crystal  symmetry  theory  plasma frequency [eV]  rms Fermi velocity [×10⁵ m/s]  resistivity times mean free path [×10⁻¹⁶ Ω m²]  lowest plasma frequency [eV]  highest plasma frequency [eV]  resistivity times mean free path along best axis [×10⁻¹⁶ Ω m²]
Ca$_2$MgAuN  P4/mmm  r²SCAN  4.01  5.16  17.5  3.44  4.27  15.6
SrIr  Cmcm  r²SCAN  3.50  5.50  22.4  2.79  4.38  14.7